Calculated properties

compound & space group & theory & magnetization M [Bohr magnetons per atom] \\
\hline
Mn$_2$Ni$_2$Ga & #139 & r2SCAN+rVV10 & 0.00 \\
BaNi$_3$As$_3$ & #200 & DFT-r2SCAN & 0.00 \\